Relaxed structures from a DFT study of an O dangling bond (backed by one Si) near the interface of SiO2 on the polar faces of 4H-SiC

They can include metastable forms and reference structures, such as a clean host or a free molecule. Learned potentials proposed many of the starting structures, and made any amorphous part.

A reaction's end (C91H9O63Si120, charge +1), relaxed in r2SCAN:
283
Lattice="11.0972 0 0 -0.4268 11.089 0 -0.8096 0.6209 25.9901" pbc="T T T"
C 4.059 4.633 0.502
C 4.927 1.632 0.646
C 3.168 7.623 0.623
C 7.957 1.039 0.731
C 0.97 5.299 0.722
C 6.156 6.861 0.697
C 8.275 9.024 0.701
C 10.847 0.11 0.758
C 1.883 2.38 0.756
C 10.01 3.049 0.779
C 7.03 3.887 0.774
C 9.182 6.064 0.81
C 0.181 8.287 0.799
C 5.3 9.814 0.781
C 2.313 10.558 0.754
Si 3.622 2.897 1.229
Si 2.752 5.851 1.163
Si 6.592 2.173 1.341
Si 5.736 5.128 1.288
Si 7.852 7.318 1.347
Si 4.875 8.083 1.327
Si 1.893 8.816 1.336
Si 7.031 10.319 1.263
Si 1.456 0.659 1.373
Si 0.602 3.577 1.376
Si 8.735 4.315 1.383
Si -0.227 6.583 1.429
Si 9.981 9.497 1.372
Si 4.029 11.04 1.357
Si 9.63 1.363 1.488
C 2.748 5.841 3.123
C 6.592 2.149 3.232
C 3.617 2.897 3.161
C 5.726 5.109 3.193
C 7.874 7.316 3.232
C 4.876 8.069 3.214
C 1.903 8.803 3.228
C 7.032 10.31 3.188
C 4.032 11.034 3.239
C 1.466 0.667 3.257
C 9.6 1.386 3.326
C 0.616 3.607 3.259
C 8.733 4.354 3.26
C -0.224 6.57 3.285
C 9.998 9.519 3.257
Si 5.307 3.385 3.836
Si 2.338 4.124 3.815
Si 7.436 5.592 3.848
Si 4.446 6.339 3.817
Si 1.495 7.07 3.844
Si 6.589 8.569 3.829
Si 6.168 0.427 3.853
Si 3.182 1.177 3.85
Si 0.208 1.894 3.914
Si 8.296 2.631 3.883
Si 10.443 4.842 3.886
Si 9.58 7.802 3.882
Si 3.604 9.305 3.858
Si 0.617 10.025 3.874
Si 8.724 10.749 3.892
C 5.31 3.379 5.743
C 2.34 4.124 5.734
C 7.44 5.594 5.746
C 4.452 6.341 5.727
C 1.491 7.072 5.746
C 6.588 8.564 5.734
C 6.168 0.416 5.751
C 3.182 1.171 5.759
C 0.199 1.896 5.795
C 8.295 2.631 5.77
C 10.441 4.848 5.771
C 9.583 7.806 5.77
C 3.605 9.302 5.757
C 0.62 10.029 5.774
C 8.723 10.755 5.778
Si 1.481 0.668 6.4
Si 9.577 1.396 6.382
Si 6.583 2.136 6.372
Si 3.61 2.89 6.381
Si 0.638 3.628 6.378
Si 8.725 4.36 6.368
Si 5.727 5.109 6.355
Si 2.76 5.843 6.376
Si -0.218 6.578 6.366
Si 7.863 7.327 6.357
Si 4.883 8.066 6.364
Si 1.906 8.797 6.383
Si 10.009 9.532 6.394
Si 7.013 10.277 6.389
Si 4.036 11.024 6.384
C 5.724 5.111 8.246
C 7.86 7.334 8.24
C 1.479 0.672 8.3
C 9.577 1.395 8.264
C 6.58 2.127 8.262
C 3.61 2.884 8.291
C 0.642 3.63 8.268
C 8.729 4.359 8.255
C 2.757 5.842 8.283
C -0.215 6.584 8.252
C 4.885 8.065 8.266
C 1.906 8.797 8.281
C 10.011 9.538 8.285
C 7.014 10.281 8.287
C 4.035 11.02 8.287
Si 6.989 3.858 8.834
Si 9.159 6.118 8.824
Si 7.873 0.918 8.913
Si 4.883 1.65 8.936
Si 1.907 2.403 8.928
Si 10.036 3.11 8.852
Si 4.03 4.608 8.913
Si 1.051 5.35 8.907
Si 6.161 6.833 8.884
Si 3.188 7.567 8.914
Si 0.197 8.305 8.899
Si 8.295 9.049 8.9
Si 5.309 9.784 8.919
Si 2.334 10.521 8.914
Si -0.665 11.268 8.908
C 10.043 3.104 10.73
C 6.981 3.849 10.693
C 9.157 6.125 10.682
C 7.88 0.924 10.831
C 4.032 4.606 10.827
C 1.048 5.352 10.835
C 6.162 6.83 10.787
C 3.192 7.567 10.828
C 0.192 8.301 10.799
C 8.296 9.05 10.802
C 5.312 9.784 10.831
C 2.332 10.52 10.807
C -0.667 11.279 10.807
C 4.882 1.647 10.874
C 1.901 2.415 10.858
Si 8.721 4.364 11.099
Si 1.477 0.664 11.412
Si 0.592 3.639 11.44
Si 5.761 5.093 11.379
Si -0.264 6.573 11.387
Si 7.873 7.309 11.384
Si 1.898 8.797 11.427
Si 10.011 9.55 11.4
Si 7.021 10.282 11.445
Si 9.586 1.425 11.457
Si 6.608 2.162 11.453
Si 3.61 2.896 11.503
Si 2.769 5.845 11.459
Si 4.9 8.062 11.467
Si 4.025 10.993 11.485
C 8.702 4.35 12.833
C 1.502 0.637 13.265
C 5.786 5.075 13.265
C -0.293 6.561 13.308
C 7.887 7.281 13.288
C 1.881 8.777 13.309
C 10.016 9.573 13.276
C 7.025 10.283 13.339
C 9.593 1.465 13.45
C 6.636 2.174 13.395
C 0.682 3.536 13.437
C 2.79 5.852 13.373
C 4.919 8.055 13.416
C 4.03 10.969 13.412
C 3.622 2.894 13.474
Si 7.552 5.465 13.791
Si 8.354 2.884 13.903
Si 9.976 5.001 13.902
Si 4.554 6.307 13.941
Si 1.43 7.063 13.923
Si 9.576 7.853 13.857
Si 0.628 10.024 13.908
Si 6.176 0.423 13.981
Si 3.18 1.122 13.987
Si 0.254 1.78 14.008
Si 5.368 3.399 13.978
Si 6.653 8.539 13.978
Si 8.725 10.785 13.954
Si 2.361 4.176 14.066
Si 3.559 9.209 14.052
H 0.188 3.975 14.368
C 8.626 4.468 15.181
H 1.246 7.12 15.368
O 9.527 7.947 15.489
O 6.071 0.429 15.595
O 2.972 1.004 15.616
O 0.461 1.653 15.641
O 5.533 3.625 15.606
O 4.811 6.157 15.565
O 6.982 8.563 15.611
O 0.673 10.206 15.552
O 8.732 10.518 15.585
O 2.023 4.459 15.665
O 3.325 8.925 15.666
Si 1.53 0.548 16.243
Si 8.476 9.008 16.153
H 8.614 4.533 16.265
Si 5.204 4.91 16.542
Si 2.412 5.113 17.12
O 2.447 6.729 17.097
Si 3.08 8.229 17.131
Si 6.259 0.727 17.16
O 7.527 1.721 17.307
O 3.897 4.558 17.421
O 6.296 5.27 17.668
O 8.763 8.96 17.719
O 4.937 1.457 17.76
O 4.543 8.161 17.798
O 1.213 11.487 17.844
O 6.099 10.376 17.867
O 10.088 1.575 18.07
O 2.081 9.084 18.079
H 10.324 0.674 18.3
O 1.509 4.557 18.335
Si 8.621 2.127 18.43
O 8.755 3.748 18.49
Si 5.586 9.044 18.648
O 8.968 6.462 18.674
Si 8.401 7.961 18.944
O 6.789 8.039 19.045
Si 1.482 10.307 18.958
Si 4.581 2.203 19.162
O 3.017 2.591 19.273
Si 5.914 5.025 19.272
O 5.513 3.471 19.43
Si 8.74 5.052 19.465
O 0.032 10.049 19.634
Si 1.9 3.681 19.665
H 4.87 5.925 19.748
O 8.077 1.462 19.808
O 4.859 9.539 19.987
O 7.273 5.206 20.132
O 0.561 2.956 20.217
O 2.504 10.637 20.187
O 4.965 1.141 20.306
O 9.065 8.555 20.276
O 9.847 4.844 20.612
Si 4.061 10.742 20.69
Si 10.082 9.682 20.825
O 2.443 4.647 20.878
Si 8.639 1.164 21.295
Si -0.494 3.578 21.295
O 9.219 10.974 21.276
O 9.526 2.461 21.714
O 1.052 6.695 21.748
O -0.217 9.03 22.068
O 7.343 0.927 22.245
Si 1.657 5.246 22.175
O 4.523 10.643 22.237
O 0.418 4.21 22.497
Si 0.2 7.635 22.756
Si 5.611 11.511 23.09
O 9.966 6.799 23.198
O 2.534 5.516 23.506
O 5.202 1.559 23.837
O 1.146 7.917 24.044
O 8.834 4.461 24.094
O 4.107 3.699 24.222
O 9.761 2.031 24.311
O 5.082 5.988 24.31
O 3.938 8.183 24.266
O 6.68 8.242 24.275
O 2.386 10.118 24.331
O 8.703 10.376 24.326
O 6.15 10.646 24.329
O -0.006 11.232 24.328
O 2.607 1.589 24.367
Si 9.59 5.879 24.468
Si 3.68 5.176 24.606
Si 4.062 2.205 24.753
Si 5.322 7.512 24.817
Si 2.444 8.563 24.763
Si 7.316 9.665 24.839
Si 1.493 11.318 24.9
Si 9.628 11.625 24.884
Si 8.795 3.123 25.04
O 7.442 2.14 25.322
O -0.093 5.665 25.282
O 8.55 6.766 25.351
H 0.992 3.013 25.65
H 6.252 4.496 25.669
H -0.649 8.861 25.693
H 4.455 10.445 25.679

A reaction's end (C91H9O63Si120, charge +1), relaxed in r2SCAN:
283
Lattice="11.0972 0 0 -0.4268 11.089 0 -0.8096 0.6209 25.9901" pbc="T T T"
C 4.06 4.636 0.492
C 4.928 1.635 0.638
C 3.169 7.627 0.613
C 7.956 1.042 0.724
C 1.883 2.384 0.746
C 0.97 5.302 0.713
C 6.157 6.866 0.688
C 8.277 9.027 0.695
C 2.314 10.562 0.744
C 10.847 0.114 0.751
C 10.009 3.053 0.772
C 7.03 3.892 0.766
C 9.181 6.068 0.802
C 0.181 8.291 0.789
C 5.299 9.818 0.773
Si 3.623 2.901 1.218
Si 2.752 5.856 1.152
Si 6.591 2.177 1.333
Si 5.736 5.133 1.278
Si 7.852 7.322 1.338
Si 4.874 8.087 1.317
Si 1.894 8.82 1.325
Si 7.03 10.322 1.253
Si 4.029 11.044 1.348
Si 1.456 0.664 1.362
Si 0.602 3.581 1.366
Si 8.734 4.319 1.375
Si -0.227 6.588 1.418
Si 9.982 9.501 1.363
Si 9.63 1.367 1.479
C 3.616 2.903 3.15
C 2.748 5.848 3.113
C 1.466 0.673 3.248
C 6.591 2.155 3.224
C 0.616 3.613 3.25
C 5.725 5.116 3.183
C 7.873 7.322 3.223
C 4.875 8.076 3.205
C 1.903 8.809 3.219
C 9.998 9.525 3.248
C 7.031 10.315 3.179
C 4.031 11.04 3.23
C 9.599 1.392 3.318
C 8.732 4.36 3.251
C -0.223 6.576 3.275
Si 6.167 0.433 3.843
Si 3.183 1.184 3.84
Si 5.305 3.392 3.825
Si 2.339 4.131 3.803
Si 7.433 5.599 3.837
Si 4.445 6.346 3.808
Si 1.495 7.077 3.836
Si 6.588 8.574 3.819
Si 0.207 1.9 3.902
Si 8.295 2.637 3.872
Si 10.443 4.849 3.874
Si 9.579 7.807 3.871
Si 3.603 9.311 3.85
Si 0.618 10.03 3.863
Si 8.723 10.754 3.88
C 6.166 0.424 5.743
C 3.183 1.181 5.749
C 5.308 3.389 5.732
C 2.342 4.134 5.722
C 7.436 5.604 5.734
C 4.45 6.35 5.719
C 1.49 7.081 5.739
C 6.586 8.57 5.724
C 0.198 1.904 5.786
C 8.293 2.638 5.761
C 10.44 4.857 5.758
C 9.581 7.811 5.759
C 3.604 9.311 5.751
C 0.62 10.036 5.763
C 8.721 10.761 5.769
Si 8.722 4.374 6.349
Si 5.724 5.119 6.348
Si 7.861 7.334 6.35
Si 1.484 0.676 6.382
Si 9.576 1.402 6.363
Si 6.577 2.147 6.356
Si 3.61 2.901 6.374
Si 0.642 3.639 6.359
Si 2.76 5.853 6.371
Si -0.218 6.587 6.361
Si 4.879 8.073 6.359
Si 1.905 8.805 6.38
Si 10.009 9.534 6.377
Si 7.009 10.28 6.372
Si 4.033 11.032 6.38
C 6.57 2.143 8.247
C 0.65 3.644 8.244
C 8.722 4.376 8.232
C 5.722 5.122 8.237
C -0.215 6.593 8.244
C 7.858 7.344 8.232
C 1.486 0.683 8.28
C 9.575 1.403 8.266
C 3.609 2.897 8.281
C 2.757 5.854 8.276
C 4.881 8.074 8.26
C 1.903 8.81 8.278
C 10.009 9.538 8.269
C 7.007 10.282 8.272
C 4.032 11.032 8.285
Si 10.042 3.156 8.794
Si 6.986 3.874 8.831
Si 9.159 6.13 8.822
Si 7.835 0.919 8.859
Si 4.874 1.664 8.938
Si 1.91 2.415 8.921
Si 4.029 4.621 8.916
Si 1.054 5.363 8.908
Si 6.158 6.843 8.883
Si 3.184 7.579 8.916
Si 0.199 8.31 8.902
Si 8.294 9.055 8.895
Si 5.301 9.79 8.918
Si 2.333 10.532 8.919
Si -0.638 11.252 8.854
C 10.056 3.138 10.681
C 6.98 3.863 10.686
C 9.157 6.127 10.675
C 7.854 0.927 10.812
C 1.904 2.426 10.835
C 4.032 4.622 10.826
C 1.046 5.353 10.821
C 6.16 6.843 10.78
C 3.183 7.586 10.826
C 0.186 8.315 10.799
C 8.296 9.06 10.794
C 5.312 9.796 10.826
C 2.321 10.544 10.814
C -0.648 11.269 10.784
C 4.883 1.665 10.872
Si 9.584 1.427 10.963
Si 8.713 4.374 11.117
Si 1.484 0.705 11.44
Si 5.761 5.11 11.394
Si -0.261 6.574 11.402
Si 7.875 7.311 11.382
Si 1.89 8.819 11.439
Si 10.001 9.544 11.424
Si 6.598 2.195 11.471
Si 3.602 2.916 11.513
Si 0.614 3.637 11.479
Si 2.76 5.86 11.462
Si 4.894 8.071 11.468
Si 7.021 10.271 11.458
Si 4.025 11.01 11.485
C 8.746 4.324 12.841
C 1.457 0.709 13.296
C 5.811 5.095 13.273
C -0.287 6.553 13.295
C 7.898 7.288 13.265
C 1.868 8.823 13.319
C 10.008 9.59 13.298
C 7.024 10.29 13.346
C 6.621 2.192 13.397
C 0.555 3.65 13.422
C 2.779 5.877 13.366
C 4.912 8.063 13.407
C 4.026 10.987 13.397
C 3.578 2.93 13.481
Si 7.631 5.469 13.796
Si 10.184 4.824 13.872
Si 4.549 6.309 13.937
Si 1.415 7.091 13.912
Si 9.59 7.82 13.855
Si 0.61 10.079 13.931
Si 6.168 0.436 13.978
Si 3.18 1.145 13.988
Si 8.321 2.939 13.981
Si 5.344 3.428 13.978
Si 6.651 8.518 13.97
Si 8.708 10.754 14.043
C 9.548 1.504 14.148
Si 0.282 1.936 14.137
Si 2.246 4.216 14.055
Si 3.556 9.226 14.05
C 8.671 4.504 15.167
H 9.495 1.463 15.258
H 1.246 7.154 15.359
O 9.523 7.864 15.488
O 6.083 0.407 15.592
O 3.075 0.922 15.617
O 5.522 3.633 15.608
O 4.791 6.165 15.564
O 6.953 8.463 15.605
O 0.642 10.283 15.574
O 8.685 10.382 15.643
O 0.695 1.818 15.741
O 1.998 4.506 15.664
O 3.336 8.935 15.666
Si 8.448 8.875 16.175
Si 1.619 0.577 16.282
H 8.642 4.581 16.25
Si 5.191 4.92 16.541
Si 2.401 5.134 17.11
O 2.434 6.749 17.107
Si 3.093 8.234 17.128
Si 6.271 0.684 17.161
O 7.544 1.676 17.298
O 3.882 4.571 17.42
O 6.282 5.273 17.676
O 8.733 8.842 17.733
O 4.953 1.412 17.773
O 4.553 8.139 17.802
O 1.703 0.427 17.887
O 6.115 10.334 17.867
O 10.03 1.441 17.984
O 2.11 9.103 18.077
O 1.505 4.565 18.331
H -0.272 1.744 18.435
Si 8.622 2.088 18.426
O 8.755 3.707 18.537
O 8.95 6.406 18.721
Si 5.589 9.017 18.665
Si 8.382 7.901 18.989
Si 1.494 10.3 18.975
O 6.77 8.004 19.11
Si 4.58 2.179 19.158
O 3.016 2.583 19.255
Si 5.895 5.008 19.274
O 5.507 3.451 19.41
Si 8.714 5.007 19.509
Si 1.91 3.683 19.644
O 0.054 10.003 19.637
O 8.078 1.438 19.81
H 4.846 5.898 19.759
O 4.85 9.537 19.987
O 0.543 2.949 20.155
O 7.242 5.167 20.161
O 2.497 10.622 20.224
O 4.949 1.138 20.327
O 9.074 8.51 20.299
O 9.82 4.81 20.662
Si 4.057 10.732 20.703
Si 10.092 9.651 20.812
O 2.446 4.622 20.874
Si 8.647 1.122 21.287
Si -0.49 3.543 21.292
O 9.218 10.932 21.276
O 9.559 2.403 21.708
O 1.046 6.663 21.744
O -0.203 9.016 22.068
O 7.353 0.907 22.246
Si 1.66 5.22 22.17
O 4.533 10.626 22.247
O 0.444 4.156 22.484
Si 0.205 7.619 22.747
Si 5.617 11.503 23.089
O 9.967 6.791 23.19
O 2.536 5.499 23.5
O 5.207 1.557 23.828
O 1.155 7.898 24.034
O 8.828 4.462 24.086
O 4.125 3.7 24.22
O 9.759 2.036 24.308
O 5.083 5.994 24.301
O 3.941 8.189 24.259
O 6.683 8.246 24.267
O 2.378 10.116 24.319
O 8.706 10.378 24.322
O 6.152 10.651 24.34
O -0.006 11.242 24.319
O 2.613 1.591 24.358
Si 9.586 5.878 24.46
Si 3.686 5.175 24.598
Si 4.069 2.204 24.743
Si 5.324 7.517 24.807
Si 2.444 8.562 24.752
Si 7.32 9.666 24.834
Si 1.494 11.322 24.889
Si 9.628 11.63 24.875
Si 8.791 3.126 25.033
O 7.438 2.146 25.316
O -0.097 5.661 25.274
O 8.548 6.768 25.344
H 0.991 3.017 25.64
H 6.252 4.5 25.661
H -0.649 8.867 25.683
H 4.454 10.448 25.671

A reaction's end (C91H9O63Si120, charge +1), relaxed in r2SCAN:
283
Lattice="11.0972 0 0 -0.4268 11.089 0 -0.8096 0.6209 25.9901" pbc="T T T"
C 4.055 4.631 0.504
C 4.924 1.631 0.646
C 3.164 7.621 0.624
C 7.953 1.037 0.735
C 0.965 5.297 0.725
C 6.151 6.859 0.698
C 8.268 9.023 0.701
C 10.843 0.107 0.762
C 1.878 2.379 0.757
C 10.005 3.048 0.784
C 7.026 3.886 0.777
C 9.177 6.062 0.813
C 0.175 8.285 0.801
C 5.296 9.811 0.782
C 2.31 10.556 0.755
Si 3.619 2.896 1.229
Si 2.747 5.849 1.165
Si 6.588 2.172 1.343
Si 5.732 5.127 1.29
Si 7.847 7.316 1.347
Si 4.871 8.08 1.327
Si 1.889 8.813 1.335
Si 7.026 10.317 1.266
Si 1.452 0.658 1.372
Si 0.597 3.576 1.378
Si 8.731 4.314 1.387
Si -0.232 6.581 1.431
Si 9.975 9.495 1.372
Si 4.026 11.039 1.355
Si 9.625 1.361 1.49
C 2.744 5.839 3.128
C 6.588 2.15 3.235
C 3.612 2.897 3.163
C 5.723 5.108 3.196
C 7.869 7.314 3.234
C 4.873 8.066 3.216
C 1.899 8.8 3.228
C 7.027 10.309 3.192
C 4.029 11.033 3.238
C 1.461 0.667 3.256
C 9.594 1.387 3.329
C 0.61 3.607 3.262
C 8.728 4.353 3.265
C -0.229 6.567 3.289
C 9.992 9.518 3.258
Si 3.178 1.176 3.846
Si 5.303 3.385 3.839
Si 2.331 4.122 3.818
Si 4.443 6.335 3.821
Si 1.489 7.068 3.847
Si 6.587 8.566 3.832
Si 6.164 0.429 3.855
Si 0.202 1.894 3.915
Si 8.291 2.631 3.889
Si 10.437 4.84 3.891
Si 7.432 5.59 3.854
Si 9.575 7.799 3.883
Si 3.601 9.303 3.854
Si 0.614 10.024 3.869
Si 8.72 10.751 3.893
C 5.305 3.38 5.747
C 2.329 4.122 5.74
C 4.451 6.336 5.734
C 6.589 8.56 5.739
C 6.165 0.422 5.755
C 3.179 1.172 5.753
C 0.193 1.896 5.796
C 8.29 2.633 5.778
C 10.433 4.846 5.779
C 7.437 5.591 5.755
C 1.483 7.069 5.752
C 9.579 7.804 5.771
C 3.604 9.301 5.751
C 0.618 10.029 5.766
C 8.719 10.76 5.78
Si 1.478 0.668 6.389
Si 9.574 1.403 6.391
Si 6.579 2.144 6.384
Si 3.603 2.891 6.378
Si 0.625 3.624 6.389
Si 8.72 4.359 6.382
Si 5.728 5.103 6.369
Si 2.756 5.84 6.376
Si -0.229 6.574 6.377
Si 7.864 7.321 6.367
Si 4.88 8.064 6.36
Si 1.904 8.797 6.374
Si 10.007 9.533 6.38
Si 7.009 10.278 6.382
Si 4.031 11.024 6.375
C 1.478 0.673 8.282
C 9.574 1.408 8.28
C 6.577 2.142 8.284
C 3.602 2.888 8.283
C 0.622 3.625 8.286
C 8.723 4.357 8.273
C 5.732 5.102 8.271
C 2.756 5.839 8.28
C -0.229 6.576 8.27
C 7.866 7.323 8.26
C 4.881 8.063 8.26
C 1.905 8.797 8.267
C 10.009 9.54 8.262
C 7.007 10.281 8.274
C 4.029 11.021 8.275
Si 7.866 0.915 8.905
Si 4.868 1.651 8.925
Si 1.902 2.402 8.919
Si 10.011 3.129 8.902
Si 7.013 3.866 8.89
Si 4.03 4.607 8.914
Si 1.052 5.344 8.908
Si 9.15 6.087 8.872
Si 6.155 6.834 8.883
Si 3.183 7.566 8.904
Si 0.195 8.308 8.876
Si 8.296 9.055 8.877
Si 5.302 9.785 8.906
Si 2.327 10.523 8.899
Si -0.662 11.267 8.885
C 7.869 0.917 10.809
C 4.857 1.647 10.847
C 1.9 2.413 10.836
C 10.01 3.127 10.82
C 7.018 3.86 10.791
C 4.036 4.608 10.831
C 1.054 5.342 10.819
C 9.148 6.085 10.768
C 6.156 6.838 10.78
C 3.186 7.568 10.816
C 0.195 8.309 10.76
C 8.299 9.065 10.764
C 5.3 9.785 10.816
C 2.322 10.525 10.792
C -0.658 11.271 10.768
Si 7.868 7.343 11.344
Si 1.47 0.673 11.399
Si 9.591 1.385 11.423
Si 6.574 2.134 11.427
Si 8.722 4.363 11.37
Si 5.756 5.109 11.391
Si -0.234 6.589 11.357
Si 1.894 8.805 11.405
Si 10.017 9.546 11.367
Si 7.009 10.279 11.419
Si 3.598 2.9 11.499
Si 0.611 3.626 11.463
Si 2.764 5.847 11.452
Si 4.888 8.066 11.456
Si 4.009 10.994 11.469
C -0.248 6.589 13.225
C 7.89 7.356 13.206
C 10.028 9.538 13.236
C 1.473 0.68 13.257
C 9.613 1.346 13.336
C 6.55 2.105 13.318
C 8.7 4.232 13.288
C 5.791 5.104 13.281
C 1.877 8.805 13.283
C 7.006 10.28 13.311
C 0.584 3.624 13.436
C 2.775 5.861 13.365
C 4.904 8.059 13.404
C 3.991 10.964 13.399
C 3.596 2.922 13.474
Si 10.393 4.921 13.835
Si 7.506 5.661 13.767
Si 9.601 7.825 13.824
Si 8.272 2.494 13.897
Si 4.521 6.318 13.939
Si 1.438 7.098 13.889
Si 6.637 8.559 13.948
Si 0.616 10.046 13.88
Si 8.737 10.717 13.898
Si 6.124 0.39 13.956
Si 3.154 1.144 13.968
Si 0.211 1.848 13.987
Si 5.365 3.401 13.964
Si 3.54 9.215 14.039
Si 2.275 4.191 14.065
C 8.849 5.014 14.855
H 1.229 7.139 15.333
H 8.297 2.466 15.365
O 9.537 7.945 15.45
O 0.66 10.206 15.524
O 8.732 10.502 15.534
O 6.055 0.442 15.571
O 2.93 1.034 15.595
O 0.392 1.64 15.645
O 5.595 3.641 15.582
H 8.638 4.304 15.647
O 4.782 6.158 15.558
O 6.987 8.546 15.572
O 1.975 4.476 15.668
O 3.313 8.923 15.651
Si 8.483 8.997 16.122
Si 1.509 0.537 16.229
Si 5.194 4.909 16.525
H 10.342 1.702 17.097
Si 2.397 5.115 17.113
O 2.433 6.73 17.087
Si 3.065 8.231 17.122
Si 6.181 0.718 17.152
O 7.377 1.767 17.381
O 3.879 4.528 17.377
O 6.275 5.291 17.65
O 4.825 1.405 17.731
O 8.749 8.94 17.684
O 4.525 8.147 17.791
O 6.052 10.364 17.837
O 1.205 11.497 17.824
O 9.956 1.466 17.95
O 2.072 9.098 18.057
O 1.507 4.562 18.339
Si 8.573 2.139 18.402
O 8.731 3.767 18.452
Si 5.567 9.036 18.639
O 8.953 6.468 18.678
Si 8.39 7.971 18.93
Si 1.47 10.319 18.945
O 6.777 8.041 19.03
Si 4.55 2.186 19.134
Si 5.893 5.01 19.248
O 2.995 2.588 19.291
O 5.502 3.45 19.355
Si 8.715 5.053 19.45
O 0.056 10.017 19.65
Si 1.885 3.686 19.672
H 4.835 5.891 19.733
O 8.142 1.483 19.812
O 4.851 9.531 19.983
O 7.244 5.192 20.116
O 0.534 2.97 20.206
O 2.51 10.661 20.157
O 4.986 1.141 20.277
O 9.045 8.58 20.259
O 9.811 4.836 20.607
Si 4.062 10.749 20.672
Si 10.08 9.688 20.816
O 2.433 4.648 20.884
Si 8.662 1.167 21.303
Si -0.512 3.587 21.298
O 9.234 10.977 21.304
O 1.048 6.702 21.749
O 9.532 2.465 21.752
O -0.242 9.024 22.072
O 7.345 0.931 22.232
Si 1.647 5.253 22.178
O 4.519 10.66 22.222
O 0.405 4.223 22.494
Si 0.188 7.637 22.756
Si 5.613 11.517 23.077
O 9.961 6.791 23.2
O 2.526 5.517 23.511
O 5.205 1.563 23.834
O 1.135 7.918 24.046
O 8.826 4.459 24.1
O 4.099 3.699 24.223
O 9.761 2.031 24.323
O 5.077 5.985 24.312
O 3.931 8.178 24.267
O 6.675 8.241 24.278
O 2.385 10.116 24.333
O 8.699 10.375 24.332
O 6.147 10.645 24.316
O -0.01 11.23 24.332
O 2.607 1.585 24.368
Si 9.585 5.875 24.471
Si 3.674 5.176 24.606
Si 4.062 2.203 24.75
Si 5.317 7.509 24.818
Si 2.436 8.559 24.762
Si 7.309 9.666 24.836
Si 1.491 11.316 24.9
Si 9.625 11.623 24.887
Si 8.79 3.121 25.045
O 7.437 2.139 25.326
O -0.098 5.661 25.285
O 8.546 6.764 25.355
H 0.987 3.014 25.652
H 6.249 4.496 25.672
H -0.655 8.857 25.695
H 4.455 10.442 25.679
